DFT results

Q: What does optPBE-vdW give for Cr6CoRh (P-4m2) (remark: doubtful: it includes the strain energy of another functional's geometry)?
A: The E_f is 0.08 eV atom⁻¹.

Task: estimate the SevenNet-l3i5 (machine-learned potential) result for CuGeP2 (I-42d).
Answer: E_f -0.07 eV atom⁻¹

Task: estimate the r2SCAN result for monoclinic Bi₄Sc₂Ba₃ (C2/m).
Answer: E_f -1.02 eV atom⁻¹

Q: What does HSE06 give for In3AlNAs3 (R3m) (remark: doubtful: it includes the strain energy of another functional's geometry)?
A: The E_f is -0.08 eV atom⁻¹.

Task: estimate the PET-OMat-S (machine-learned potential) result for tetragonal Ni₂FeAlC (P4/mmm).
Answer: E_f -0.22 eV atom⁻¹

Task: estimate the HSE06 result for CoAu3C6N6 (P-31m) (remark: doubtful: it includes the strain energy of another functional's geometry).
Answer: E_f 0.37 eV atom⁻¹

Task: estimate the AM05 result for tetragonal Pd₇Ta (I4/mmm) (remark: doubtful: it includes the strain energy of another functional's geometry).
Answer: E_f -0.34 eV atom⁻¹

Q: What does r²SCAN+D3(BJ) give for Ni2Se3S (C2/m) (C2/m order with 29% unlike pairs)?
A: The E_f is -0.35 eV atom⁻¹.

Task: estimate the MACE-MPA-0 (machine-learned potential) result for hexagonal Ga₂ZnSiO₆ (P6̄m2) (remark: doubtful: it includes the strain energy of another functional's geometry).
Answer: E_f -1.88 eV atom⁻¹

Task: estimate the mBEEF result for Pb4Po3Te (Pm-3m).
Answer: E_f -0.30 eV atom⁻¹

Task: estimate the MACE-MPA-0 (machine-learned potential) result for Ta4VFe5 (P4/mmm).
Answer: E_f -0.14 eV atom⁻¹

Q: What does BEEF-vdW give for orthorhombic PtLaGeSi (Cmcm)?
A: The E_f is -0.97 eV atom⁻¹.

Task: estimate the optPBE-vdW result for orthorhombic Ag₃Mg₅ (Cmmm).
Answer: E_f -0.18 eV atom⁻¹

Task: estimate the PET-OMAD-S (machine-learned potential) result for tetragonal TaZr₄N₄ (I4/m).
Answer: E_f -1.72 eV atom⁻¹

Q: What does r2SCAN give for monoclinic Ge₅S₂SeTe₂ (C2/m)?
A: The E_f is -0.05 eV atom⁻¹.

Task: estimate the r2SCAN result for cubic HfPo (F4̄3m).
Answer: E_f 0.62 eV atom⁻¹

Q: What does WC give for tetragonal WMoBa₂O₈ (I4̄) (remark: doubtful: it includes the strain energy of another functional's geometry)?
A: The E_f is -2.64 eV atom⁻¹.

Q: What does rVV10 give for cubic NbS₂ (Pa3̄)?
A: The E_f is -0.81 eV atom⁻¹.
When NbS2 (phase not stated) is measured, the formation enthalpy is -356 kJ/mol (298.15 K).

Task: estimate the LAK result for monoclinic Bi₂Ba₆K₃SbO₃ (C2/m) (remark: doubtful: it includes the strain energy of another functional's geometry).
Answer: E_f -1.62 eV atom⁻¹

Q: What does r2SCAN give for tetragonal Al₂NiIr₂FeHf₂ (P4̄m2)?
A: The E_f is -0.78 eV atom⁻¹.

Q: What does MACE-MPA-0 (machine-learned potential) give for orthorhombic CuPd₃Fe (Cmcm)?
A: The E_f is -0.12 eV atom⁻¹.

Q: What does RPA@PBEsol give for orthorhombic NiCoMnV (Pmmm) (remark: doubtful: it includes the strain energy of another functional's geometry)?
A: The E_f is -0.12 eV atom⁻¹.

Task: estimate the PBEsol result for monoclinic InBiSb₂Te₆ (C2) (C2 chemical order, 54% hetero-pairs).
Answer: E_f -0.09 eV atom⁻¹

Q: What does WC give for Ba2AgB2O6 (C2/m) (remark: doubtful: it includes the strain energy of another functional's geometry)?
A: The E_f is -2.32 eV atom⁻¹.